Relaxed structures from a DFT study of the reaction PH3(g) + Cl* → PH2* + HCl(g) (exchange with a surface group; the molecule's H atom bonds to the surface group's Cl atom, and the rest of the molecule stays on the surface) at a surface Ga atom on otherwise clean GaP(001)-2×4 with mixed dimers; a neighbouring P bears H

They can include metastable forms, forms that only their symmetry keeps from distorting, and reference structures, such as a clean host or a free molecule. Many lattices were held, and may come from another functional. Learned potentials proposed many of the starting structures, and made any amorphous part.

A slab (1 Cl, 50 Ga, 28 H and 51 P atoms), relaxed in r2SCAN+rVV10 with the first 56 atoms held:
130
Lattice="15.3776 0 0 0 15.3776 0 0 0 25" pbc="T T F"
H 0.835 0 6
H 3.01 0 6
H 6.854 0 6
H 8.524 0 6
H 10.698 0 6
H 14.543 0 6
H 3.01 3.844 6
H 4.679 3.844 6
H 6.854 3.844 6
H 10.698 3.844 6
H 12.368 3.844 6
H 14.543 3.844 6
H 0.835 7.689 6
H 3.01 7.689 6
H 6.854 7.689 6
H 8.524 7.689 6
H 10.698 7.689 6
H 14.543 7.689 6
H 3.01 11.533 6
H 4.679 11.533 6
H 6.854 11.533 6
H 10.698 11.533 6
H 12.368 11.533 6
H 14.543 11.533 6
P 1.922 0 6.929
P 5.767 0 6.929
P 9.611 0 6.929
P 13.455 0 6.929
P 1.922 3.844 6.929
P 5.767 3.844 6.929
P 9.611 3.844 6.929
P 13.455 3.844 6.929
P 1.922 7.689 6.929
P 5.767 7.689 6.929
P 9.611 7.689 6.929
P 13.455 7.689 6.929
P 1.922 11.533 6.929
P 5.767 11.533 6.929
P 9.611 11.533 6.929
P 13.455 11.533 6.929
Ga 1.922 1.922 8.288
Ga 5.767 1.922 8.288
Ga 9.611 1.922 8.288
Ga 13.455 1.922 8.288
Ga 1.922 5.767 8.288
Ga 5.767 5.767 8.288
Ga 9.611 5.767 8.288
Ga 13.455 5.767 8.288
Ga 1.922 9.611 8.288
Ga 5.767 9.611 8.288
Ga 9.611 9.611 8.288
Ga 13.455 9.611 8.288
Ga 1.922 13.455 8.288
Ga 5.767 13.455 8.288
Ga 9.611 13.455 8.288
Ga 13.455 13.455 8.288
P 3.849 1.916 9.621
P 11.56 1.911 9.614
P 7.704 1.972 9.623
P 7.704 5.72 9.602
P 3.851 5.772 9.629
P 11.563 5.775 9.629
P 3.85 9.594 9.625
P 11.561 9.595 9.617
P 7.704 9.658 9.626
P 7.704 13.406 9.602
P 3.849 13.468 9.625
P 11.562 13.471 9.624
P 0.02 1.962 9.732
P 0.021 5.736 9.745
P 0.02 9.64 9.733
P 0.021 13.428 9.739
Ga 7.739 7.677 10.892
Ga 7.74 15.366 10.882
Ga 3.907 0.009 10.953
Ga 11.662 0.011 10.954
Ga 3.915 3.837 11.001
Ga 11.536 3.833 10.987
Ga 7.767 3.86 11.025
Ga 3.924 7.684 10.963
Ga 11.654 7.692 10.96
Ga 3.916 11.529 10.98
Ga 7.766 11.547 11.024
Ga 11.528 11.529 10.967
Ga 0.044 0.013 11.118
Ga 0.046 7.695 11.13
Ga 0.08 3.842 11.21
Ga 0.081 11.529 11.185
P 5.851 7.621 12.246
P 9.677 7.639 12.185
P 5.839 15.338 12.225
P 9.683 15.34 12.184
P 5.86 3.883 12.371
P 9.636 3.882 12.391
P 5.854 11.58 12.362
P 9.637 11.583 12.393
P 2.058 0.041 12.508
P 13.384 3.82 12.522
P 2.064 7.685 12.519
P 13.4 11.518 12.514
P 13.459 0.039 12.552
P 2.092 3.829 12.587
P 13.445 7.695 12.55
P 2.083 11.521 12.572
Ga 3.119 13.503 13.414
Ga 12.382 13.488 13.408
Ga 3.255 1.906 13.543
Ga 12.247 1.916 13.542
Ga 3.197 5.776 13.465
Ga 3.181 9.574 13.485
Ga 12.318 9.588 13.483
Ga 9.552 1.849 13.596
Ga 5.941 1.861 13.611
Ga 12.425 5.765 13.563
Ga 5.787 9.55 13.575
Ga 9.712 9.538 13.564
Ga 9.869 5.842 13.78
Ga 5.628 13.517 13.802
Ga 9.876 13.536 13.793
Ga 5.75 5.813 13.855
Ga 7.752 14.493 14.722
P 7.758 8.959 14.863
P 7.754 1.451 15.11
Ga 7.84 6.45 15.134
P 13.496 5.763 15.811
H 14.87 5.757 16.149
H 7.776 9.605 16.122
H 13.067 4.703 16.635
H 13.076 6.84 16.617
Cl 7.927 6.225 17.327

A slab (1 Cl, 50 Ga, 28 H and 51 P atoms), relaxed in r2SCAN+rVV10 with the first 56 atoms held:
130
Lattice="15.3776 0 0 0 15.3776 0 0 0 25" pbc="T T F"
H 0.835 0 6
H 3.01 0 6
H 6.854 0 6
H 8.524 0 6
H 10.698 0 6
H 14.543 0 6
H 3.01 3.844 6
H 4.679 3.844 6
H 6.854 3.844 6
H 10.698 3.844 6
H 12.368 3.844 6
H 14.543 3.844 6
H 0.835 7.689 6
H 3.01 7.689 6
H 6.854 7.689 6
H 8.524 7.689 6
H 10.698 7.689 6
H 14.543 7.689 6
H 3.01 11.533 6
H 4.679 11.533 6
H 6.854 11.533 6
H 10.698 11.533 6
H 12.368 11.533 6
H 14.543 11.533 6
P 1.922 0 6.929
P 5.767 0 6.929
P 9.611 0 6.929
P 13.455 0 6.929
P 1.922 3.844 6.929
P 5.767 3.844 6.929
P 9.611 3.844 6.929
P 13.455 3.844 6.929
P 1.922 7.689 6.929
P 5.767 7.689 6.929
P 9.611 7.689 6.929
P 13.455 7.689 6.929
P 1.922 11.533 6.929
P 5.767 11.533 6.929
P 9.611 11.533 6.929
P 13.455 11.533 6.929
Ga 1.922 1.922 8.288
Ga 5.767 1.922 8.288
Ga 9.611 1.922 8.288
Ga 13.455 1.922 8.288
Ga 1.922 5.767 8.288
Ga 5.767 5.767 8.288
Ga 9.611 5.767 8.288
Ga 13.455 5.767 8.288
Ga 1.922 9.611 8.288
Ga 5.767 9.611 8.288
Ga 9.611 9.611 8.288
Ga 13.455 9.611 8.288
Ga 1.922 13.455 8.288
Ga 5.767 13.455 8.288
Ga 9.611 13.455 8.288
Ga 13.455 13.455 8.288
P 3.849 1.91 9.616
P 11.559 1.917 9.614
P 7.706 1.977 9.627
P 7.705 5.722 9.603
P 3.851 5.771 9.629
P 11.557 5.772 9.622
P 3.852 9.601 9.624
P 11.555 9.586 9.621
P 7.705 9.661 9.628
P 7.705 13.408 9.604
P 3.85 13.469 9.626
P 11.564 13.471 9.622
P 0.023 1.962 9.729
P 0.022 5.733 9.744
P 0.022 9.645 9.728
P 0.023 13.43 9.737
Ga 11.665 0.014 10.95
Ga 7.75 7.679 10.886
Ga 7.746 15.369 10.884
Ga 3.909 0.009 10.956
Ga 3.906 3.828 10.991
Ga 11.547 3.844 10.993
Ga 7.785 3.868 11.032
Ga 3.917 7.688 10.955
Ga 11.655 7.671 10.965
Ga 3.918 11.534 10.983
Ga 7.772 11.549 11.027
Ga 11.532 11.528 10.962
Ga 0.045 0.015 11.117
Ga 0.017 7.699 11.119
Ga 0.057 3.837 11.215
Ga 0.083 11.532 11.18
P 5.854 7.638 12.235
P 9.672 7.634 12.207
P 5.843 15.337 12.226
P 9.688 15.341 12.184
P 5.857 3.867 12.353
P 9.651 3.887 12.401
P 5.859 11.587 12.364
P 9.644 11.587 12.392
P 2.062 0.043 12.51
P 13.464 0.037 12.549
P 13.379 3.838 12.513
P 2.056 7.699 12.506
P 13.44 7.665 12.526
P 13.41 11.524 12.509
P 2.085 3.815 12.579
P 2.084 11.529 12.572
Ga 3.128 5.777 13.427
Ga 12.376 9.567 13.446
Ga 3.127 13.509 13.42
Ga 12.389 13.491 13.407
Ga 12.277 1.934 13.523
Ga 3.167 9.582 13.483
Ga 9.605 1.849 13.602
Ga 3.262 1.903 13.556
Ga 5.957 1.856 13.613
Ga 5.765 9.562 13.574
Ga 9.793 9.551 13.565
Ga 5.646 5.795 13.795
Ga 10.14 5.819 13.773
Ga 12.677 5.758 13.81
Ga 5.638 13.523 13.81
Ga 9.886 13.539 13.792
Ga 7.902 6.479 14.689
Ga 7.767 14.5 14.727
P 7.781 8.979 14.823
P 7.775 1.458 15.103
H 15.15 5.514 15.403
P 13.816 5.66 15.868
H 13.912 7.062 16.065
H 7.786 9.475 16.149
H 12.16 5.334 17.344
Cl 10.993 5.564 17.904

A slab (1 Cl, 50 Ga, 28 H and 51 P atoms), relaxed in r2SCAN+rVV10 with the first 56 atoms held:
130
Lattice="15.3776 0 0 0 15.3776 0 0 0 25" pbc="T T F"
H 0.835 0 6
H 3.01 0 6
H 6.854 0 6
H 8.524 0 6
H 10.698 0 6
H 14.543 0 6
H 3.01 3.844 6
H 4.679 3.844 6
H 6.854 3.844 6
H 10.698 3.844 6
H 12.368 3.844 6
H 14.543 3.844 6
H 0.835 7.689 6
H 3.01 7.689 6
H 6.854 7.689 6
H 8.524 7.689 6
H 10.698 7.689 6
H 14.543 7.689 6
H 3.01 11.533 6
H 4.679 11.533 6
H 6.854 11.533 6
H 10.698 11.533 6
H 12.368 11.533 6
H 14.543 11.533 6
P 1.922 0 6.929
P 5.767 0 6.929
P 9.611 0 6.929
P 13.455 0 6.929
P 1.922 3.844 6.929
P 5.767 3.844 6.929
P 9.611 3.844 6.929
P 13.455 3.844 6.929
P 1.922 7.689 6.929
P 5.767 7.689 6.929
P 9.611 7.689 6.929
P 13.455 7.689 6.929
P 1.922 11.533 6.929
P 5.767 11.533 6.929
P 9.611 11.533 6.929
P 13.455 11.533 6.929
Ga 1.922 1.922 8.288
Ga 5.767 1.922 8.288
Ga 9.611 1.922 8.288
Ga 13.455 1.922 8.288
Ga 1.922 5.767 8.288
Ga 5.767 5.767 8.288
Ga 9.611 5.767 8.288
Ga 13.455 5.767 8.288
Ga 1.922 9.611 8.288
Ga 5.767 9.611 8.288
Ga 9.611 9.611 8.288
Ga 13.455 9.611 8.288
Ga 1.922 13.455 8.288
Ga 5.767 13.455 8.288
Ga 9.611 13.455 8.288
Ga 13.455 13.455 8.288
P 3.849 1.912 9.617
P 11.561 1.913 9.619
P 7.705 1.971 9.626
P 7.704 5.72 9.602
P 3.853 5.772 9.62
P 11.561 5.774 9.63
P 3.849 9.597 9.62
P 11.562 9.595 9.623
P 7.705 9.659 9.627
P 7.704 13.406 9.602
P 3.85 13.468 9.617
P 11.563 13.471 9.627
P 0.019 1.959 9.729
P 0.02 5.738 9.741
P 0.019 9.645 9.73
P 0.019 13.427 9.74
Ga 3.907 0.004 10.947
Ga 3.922 7.685 10.949
Ga 7.724 7.676 10.892
Ga 7.734 15.364 10.885
Ga 11.66 0.012 10.959
Ga 3.913 3.837 10.986
Ga 11.53 3.835 10.994
Ga 7.764 3.862 11.026
Ga 11.643 7.688 10.965
Ga 3.914 11.532 10.973
Ga 7.752 11.548 11.026
Ga 11.527 11.529 10.976
Ga 0.035 0.011 11.119
Ga 0.05 7.699 11.121
Ga 0.077 3.842 11.199
Ga 0.082 11.53 11.188
P 5.836 7.637 12.237
P 9.663 7.628 12.194
P 5.834 15.335 12.226
P 9.678 15.341 12.186
P 5.853 3.881 12.364
P 9.628 3.883 12.406
P 5.839 11.575 12.359
P 9.627 11.583 12.391
P 2.054 0.038 12.497
P 13.392 3.825 12.532
P 2.079 7.691 12.482
P 2.096 11.523 12.549
P 13.402 11.514 12.529
P 13.455 0.039 12.56
P 2.087 3.827 12.567
P 13.459 7.692 12.564
Ga 3.166 5.78 13.438
Ga 3.105 13.501 13.411
Ga 12.373 13.488 13.41
Ga 3.245 1.908 13.519
Ga 12.317 5.767 13.451
Ga 12.289 9.58 13.481
Ga 9.547 1.844 13.608
Ga 5.925 1.86 13.608
Ga 12.239 1.919 13.551
Ga 9.673 9.537 13.559
Ga 3.083 9.576 13.629
Ga 5.679 9.555 13.577
Ga 5.712 5.821 13.818
Ga 9.767 5.843 13.828
Ga 5.616 13.509 13.799
Ga 9.862 13.535 13.792
Ga 7.733 14.49 14.721
P 7.697 8.984 14.845
H 0.031 9.535 14.855
P 7.739 1.448 15.111
Ga 7.729 6.494 15.162
P 1.331 9.535 15.403
H 7.746 9.62 16.108
H 1.21 8.434 16.278
H 1.183 10.581 16.34
Cl 7.735 6.283 17.349

A slab (1 Cl, 50 Ga, 28 H and 51 P atoms), relaxed in r2SCAN+rVV10 with the first 56 atoms held:
130
Lattice="15.3776 0 0 0 15.3776 0 0 0 25" pbc="T T F"
H 0.835 0 6
H 3.01 0 6
H 6.854 0 6
H 8.524 0 6
H 10.698 0 6
H 14.543 0 6
H 3.01 3.844 6
H 4.679 3.844 6
H 6.854 3.844 6
H 10.698 3.844 6
H 12.368 3.844 6
H 14.543 3.844 6
H 0.835 7.689 6
H 3.01 7.689 6
H 6.854 7.689 6
H 8.524 7.689 6
H 10.698 7.689 6
H 14.543 7.689 6
H 3.01 11.533 6
H 4.679 11.533 6
H 6.854 11.533 6
H 10.698 11.533 6
H 12.368 11.533 6
H 14.543 11.533 6
P 1.922 0 6.929
P 5.767 0 6.929
P 9.611 0 6.929
P 13.455 0 6.929
P 1.922 3.844 6.929
P 5.767 3.844 6.929
P 9.611 3.844 6.929
P 13.455 3.844 6.929
P 1.922 7.689 6.929
P 5.767 7.689 6.929
P 9.611 7.689 6.929
P 13.455 7.689 6.929
P 1.922 11.533 6.929
P 5.767 11.533 6.929
P 9.611 11.533 6.929
P 13.455 11.533 6.929
Ga 1.922 1.922 8.288
Ga 5.767 1.922 8.288
Ga 9.611 1.922 8.288
Ga 13.455 1.922 8.288
Ga 1.922 5.767 8.288
Ga 5.767 5.767 8.288
Ga 9.611 5.767 8.288
Ga 13.455 5.767 8.288
Ga 1.922 9.611 8.288
Ga 5.767 9.611 8.288
Ga 9.611 9.611 8.288
Ga 13.455 9.611 8.288
Ga 1.922 13.455 8.288
Ga 5.767 13.455 8.288
Ga 9.611 13.455 8.288
Ga 13.455 13.455 8.288
P 3.851 1.914 9.613
P 11.562 1.913 9.62
P 7.705 1.971 9.624
P 7.705 5.718 9.601
P 3.85 5.775 9.625
P 11.561 5.774 9.629
P 3.852 9.598 9.618
P 11.561 9.593 9.625
P 7.705 9.657 9.627
P 7.705 13.406 9.602
P 3.849 13.467 9.621
P 11.562 13.471 9.626
P 0.019 1.96 9.73
P 0.019 5.739 9.742
P 0.02 9.643 9.732
P 0.019 13.428 9.738
Ga 3.908 0.008 10.945
Ga 7.729 7.673 10.891
Ga 7.737 15.365 10.883
Ga 11.662 0.011 10.96
Ga 3.912 3.837 10.987
Ga 11.532 3.836 10.994
Ga 7.76 3.86 11.026
Ga 3.918 7.69 10.953
Ga 11.642 7.685 10.968
Ga 3.914 11.53 10.973
Ga 7.763 11.547 11.023
Ga 11.528 11.53 10.976
Ga 0.037 0.012 11.118
Ga 0.046 7.699 11.128
Ga 0.08 3.843 11.201
Ga 0.078 11.531 11.185
P 5.838 7.632 12.233
P 9.664 7.628 12.199
P 5.836 15.338 12.223
P 9.68 15.338 12.186
P 5.849 3.887 12.36
P 9.628 3.881 12.4
P 5.849 11.586 12.357
P 9.631 11.581 12.396
P 2.056 0.038 12.496
P 13.395 3.828 12.538
P 2.075 7.692 12.494
P 13.399 11.518 12.524
P 13.457 0.041 12.561
P 2.1 3.825 12.553
P 13.455 7.689 12.569
P 2.081 11.524 12.566
Ga 3.115 13.505 13.41
Ga 12.377 13.489 13.414
Ga 3.243 1.909 13.517
Ga 12.301 5.768 13.456
Ga 3.173 9.576 13.476
Ga 12.305 9.587 13.487
Ga 9.544 1.844 13.602
Ga 5.928 1.867 13.599
Ga 12.237 1.918 13.551
Ga 3.07 5.777 13.593
Ga 9.698 9.535 13.568
Ga 5.776 9.557 13.565
Ga 5.633 5.821 13.807
Ga 9.745 5.836 13.831
Ga 5.621 13.519 13.803
Ga 9.867 13.535 13.798
Ga 7.741 14.496 14.725
P 7.731 8.964 14.859
P 7.739 1.455 15.107
Ga 7.678 6.454 15.138
H 0.119 5.852 15.254
P 1.5 5.761 15.531
H 7.746 9.62 16.112
H 1.489 4.624 16.365
H 1.595 6.757 16.526
Cl 7.683 6.244 17.33

A slab (1 Cl, 50 Ga, 28 H and 51 P atoms), relaxed in r2SCAN+rVV10 with the first 56 atoms held:
130
Lattice="15.3776 0 0 0 15.3776 0 0 0 25" pbc="T T F"
H 0.835 0 6
H 3.01 0 6
H 6.854 0 6
H 8.524 0 6
H 10.698 0 6
H 14.543 0 6
H 3.01 3.844 6
H 4.679 3.844 6
H 6.854 3.844 6
H 10.698 3.844 6
H 12.368 3.844 6
H 14.543 3.844 6
H 0.835 7.689 6
H 3.01 7.689 6
H 6.854 7.689 6
H 8.524 7.689 6
H 10.698 7.689 6
H 14.543 7.689 6
H 3.01 11.533 6
H 4.679 11.533 6
H 6.854 11.533 6
H 10.698 11.533 6
H 12.368 11.533 6
H 14.543 11.533 6
P 1.922 0 6.929
P 5.767 0 6.929
P 9.611 0 6.929
P 13.455 0 6.929
P 1.922 3.844 6.929
P 5.767 3.844 6.929
P 9.611 3.844 6.929
P 13.455 3.844 6.929
P 1.922 7.689 6.929
P 5.767 7.689 6.929
P 9.611 7.689 6.929
P 13.455 7.689 6.929
P 1.922 11.533 6.929
P 5.767 11.533 6.929
P 9.611 11.533 6.929
P 13.455 11.533 6.929
Ga 1.922 1.922 8.288
Ga 5.767 1.922 8.288
Ga 9.611 1.922 8.288
Ga 13.455 1.922 8.288
Ga 1.922 5.767 8.288
Ga 5.767 5.767 8.288
Ga 9.611 5.767 8.288
Ga 13.455 5.767 8.288
Ga 1.922 9.611 8.288
Ga 5.767 9.611 8.288
Ga 9.611 9.611 8.288
Ga 13.455 9.611 8.288
Ga 1.922 13.455 8.288
Ga 5.767 13.455 8.288
Ga 9.611 13.455 8.288
Ga 13.455 13.455 8.288
P 3.85 1.911 9.617
P 11.561 1.913 9.619
P 7.705 1.969 9.625
P 7.705 5.719 9.601
P 3.853 5.771 9.619
P 11.56 5.776 9.63
P 3.849 9.598 9.621
P 11.562 9.596 9.624
P 7.705 9.658 9.627
P 7.705 13.405 9.602
P 3.849 13.467 9.618
P 11.563 13.471 9.628
P 0.019 1.959 9.728
P 0.019 5.739 9.741
P 0.019 9.647 9.73
P 0.02 13.426 9.741
Ga 3.908 0.004 10.948
Ga 3.922 7.684 10.947
Ga 7.726 7.675 10.89
Ga 7.735 15.363 10.885
Ga 11.661 0.012 10.96
Ga 3.913 3.836 10.984
Ga 11.53 3.836 10.992
Ga 7.763 3.861 11.025
Ga 11.643 7.69 10.966
Ga 3.916 11.534 10.976
Ga 7.756 11.548 11.027
Ga 11.528 11.53 10.979
Ga 0.037 0.011 11.118
Ga 0.046 7.701 11.121
Ga 0.075 3.842 11.197
Ga 0.081 11.53 11.191
P 5.837 7.634 12.233
P 9.663 7.631 12.195
P 5.835 15.334 12.226
P 9.679 15.339 12.187
P 5.852 3.881 12.363
P 9.627 3.883 12.403
P 5.844 11.574 12.358
P 9.629 11.583 12.395
P 2.055 0.038 12.498
P 13.392 3.825 12.53
P 2.076 7.691 12.481
P 13.401 11.514 12.534
P 13.457 0.041 12.56
P 2.086 3.826 12.564
P 13.457 7.694 12.567
P 2.096 11.525 12.556
Ga 3.164 5.778 13.433
Ga 12.316 5.768 13.449
Ga 3.111 13.503 13.415
Ga 12.376 13.49 13.415
Ga 3.247 1.907 13.519
Ga 12.239 1.919 13.549
Ga 12.289 9.58 13.489
Ga 9.547 1.844 13.605
Ga 5.927 1.86 13.606
Ga 9.672 9.537 13.565
Ga 3.086 9.578 13.605
Ga 5.675 9.551 13.573
Ga 5.708 5.821 13.817
Ga 9.766 5.842 13.825
Ga 5.623 13.507 13.799
Ga 9.866 13.536 13.799
Ga 7.738 14.492 14.727
P 7.692 8.982 14.844
P 7.74 1.452 15.11
Ga 7.727 6.491 15.158
H 0.162 9.515 15.252
P 1.539 9.43 15.547
H 7.736 9.614 16.109
H 1.546 8.216 16.262
H 1.595 10.327 16.636
Cl 7.726 6.273 17.346

A slab (50 Ga, 27 H and 51 P atoms), relaxed in r2SCAN+rVV10 with the first 56 atoms held:
128
Lattice="15.3776 0 0 0 15.3776 0 0 0 25" pbc="T T F"
H 0.835 0 6
H 3.01 0 6
H 6.854 0 6
H 8.524 0 6
H 10.698 0 6
H 14.543 0 6
H 3.01 3.844 6
H 4.679 3.844 6
H 6.854 3.844 6
H 10.698 3.844 6
H 12.368 3.844 6
H 14.543 3.844 6
H 0.835 7.689 6
H 3.01 7.689 6
H 6.854 7.689 6
H 8.524 7.689 6
H 10.698 7.689 6
H 14.543 7.689 6
H 3.01 11.533 6
H 4.679 11.533 6
H 6.854 11.533 6
H 10.698 11.533 6
H 12.368 11.533 6
H 14.543 11.533 6
P 1.922 0 6.929
P 5.767 0 6.929
P 9.611 0 6.929
P 13.455 0 6.929
P 1.922 3.844 6.929
P 5.767 3.844 6.929
P 9.611 3.844 6.929
P 13.455 3.844 6.929
P 1.922 7.689 6.929
P 5.767 7.689 6.929
P 9.611 7.689 6.929
P 13.455 7.689 6.929
P 1.922 11.533 6.929
P 5.767 11.533 6.929
P 9.611 11.533 6.929
P 13.455 11.533 6.929
Ga 1.922 1.922 8.288
Ga 5.767 1.922 8.288
Ga 9.611 1.922 8.288
Ga 13.455 1.922 8.288
Ga 1.922 5.767 8.288
Ga 5.767 5.767 8.288
Ga 9.611 5.767 8.288
Ga 13.455 5.767 8.288
Ga 1.922 9.611 8.288
Ga 5.767 9.611 8.288
Ga 9.611 9.611 8.288
Ga 13.455 9.611 8.288
Ga 1.922 13.455 8.288
Ga 5.767 13.455 8.288
Ga 9.611 13.455 8.288
Ga 13.455 13.455 8.288
P 3.849 1.907 9.615
P 11.558 1.916 9.614
P 7.706 1.978 9.626
P 7.705 5.721 9.602
P 3.851 5.769 9.629
P 11.557 5.774 9.62
P 3.851 9.599 9.624
P 11.557 9.585 9.624
P 7.706 9.662 9.628
P 7.704 13.409 9.602
P 3.849 13.469 9.625
P 11.564 13.471 9.622
P 0.023 1.959 9.73
P 0.022 5.734 9.744
P 0.022 9.642 9.731
P 0.023 13.428 9.738
Ga 7.751 7.679 10.885
Ga 7.746 15.371 10.884
Ga 3.909 0.008 10.957
Ga 11.664 0.014 10.951
Ga 3.905 3.824 10.989
Ga 11.545 3.846 10.989
Ga 7.786 3.869 11.031
Ga 3.916 7.686 10.953
Ga 11.657 7.668 10.969
Ga 3.917 11.533 10.981
Ga 11.532 11.529 10.964
Ga 7.773 11.551 11.024
Ga 0.043 0.012 11.119
Ga 0.01 7.697 11.125
Ga 0.055 3.836 11.212
Ga 0.083 11.53 11.183
P 5.854 7.635 12.231
P 9.672 7.635 12.209
P 5.843 15.338 12.226
P 9.687 15.343 12.182
P 5.856 3.866 12.35
P 9.651 3.892 12.401
P 5.858 11.59 12.36
P 9.643 11.592 12.391
P 2.062 0.044 12.509
P 13.463 0.037 12.55
P 13.375 3.844 12.5
P 2.055 7.698 12.506
P 13.435 7.659 12.537
P 13.408 11.526 12.514
P 2.086 3.814 12.576
P 2.085 11.528 12.572
Ga 3.124 5.776 13.421
Ga 12.379 9.567 13.448
Ga 3.128 13.512 13.419
Ga 12.39 13.493 13.415
Ga 12.289 1.941 13.515
Ga 3.167 9.581 13.48
Ga 3.26 1.905 13.561
Ga 5.96 1.858 13.611
Ga 9.618 1.851 13.6
Ga 5.762 9.563 13.565
Ga 9.798 9.558 13.56
Ga 12.686 5.75 13.849
Ga 5.639 5.793 13.793
Ga 10.142 5.822 13.774
Ga 5.637 13.523 13.81
Ga 9.884 13.543 13.793
Ga 7.893 6.487 14.672
Ga 7.764 14.505 14.726
P 7.78 8.985 14.81
P 7.781 1.464 15.1
H 15.186 5.828 15.147
P 13.964 5.508 15.805
H 7.776 9.465 16.142
H 13.777 6.844 16.26
